Simulation summary

KLiGdF5 [P21/c] by r2SCAN (remark: the magnetic order is undecided) → magnetization M 0.9 μ_B/atom